Calculated properties

ordered SrSe0.8Te0.2 (#87), (001) surface plane, 9.4 Å thick by HSEsol -> IP 5.0 eV
Mg2BrI3 (Pm), sheet, 3 layers by rVV10 -> IP 6.4 eV
BaPtTe (#194), (11-20) surface plane, 6.9 Å thick by MGGAC -> IP 3.7 eV
ScSe2 (#12), (001) surface plane, 15.7 Å thick by GGA-PBEsol -> IP 5.0 eV
distrontium cerium oxide (Sr2CeO4) (#55), (100) surface plane, 9.1 Å thick by GGA-PBEsol -> IP 5.0 eV
AcBr2I (Cmcm), (100) surface, 9.6 Å film by HISS -> IP 6.9 eV
Hf2TiS2Se4, 2D slab by r²SCAN+rVV10+SOC -> IP 5.8 eV
MgPb3S4 (#166), (10-10) surface plane, 3.5 Å thick by HSE06 hybrid DFT -> IP 4.9 eV
AuGaSe2 (#84), (101) surface plane, 13.2 Å thick by HSEsol -> IP 6.6 eV
SrBeAsH (P3m1), (11-20) surface, 9.9 Å film by GGA-PBEsol -> IP 4.1 eV
ZrSnS4, neutral S-on-Sn antisite in a sheet, 36-atom cell by HSE06 hybrid DFT (remark: doubtful) -> IP 7.3 eV
CuIn2AsTe2 (#119), (100) surface plane, 4.4 Å thick by HSE12 -> IP 5.1 eV
SrTe2 (#140), (100) surface plane, 13.8 Å thick by mBEEF -> IP 5.1 eV
MgPb2Sn2S5 (#160), (11-20) surface plane, 8.0 Å thick by HSE06 hybrid DFT -> IP 5.0 eV
dilithium oxide (Li2O) (#136), (001) surface plane, 4.6 Å thick by mTASK -> IP 4.5 eV
ZrSnS3Se (#31), 2D slab, 3-layer slab by rMS-RPBEl (remark: doubtful) -> IP 6.2 eV
Hg3STe2 (#119), (100) surface plane, 8.9 Å thick by LAK -> IP 5.1 eV
K2Ag2GeSe4 (#70), (010) surface plane, 6.8 Å thick by r2SCAN meta-GGA -> IP 5.1 eV
Rh2MoO6 (#136), (001) surface plane, 13.5 Å thick by HISS -> IP 4.3 eV
Cd6SSe4Te (#5), (100) surface plane, 12.9 Å thick by r2SCAN meta-GGA -> IP 5.9 eV
cubic calcium zirconium hexafluoride (#225), (001) surface plane, 12.8 Å thick by WC -> IP 9.4 eV
Ba2AuN (#160), (11-20) surface plane, 6.0 Å thick by GGA-PBEsol -> IP 2.5 eV
K3F2Br (#71), (100) surface plane, 12.8 Å thick by r2SCAN meta-GGA -> IP 5.3 eV
SrLaAuSTe2 (#63), (010) surface plane, 21.6 Å thick by GGA-PBEsol -> IP 3.6 eV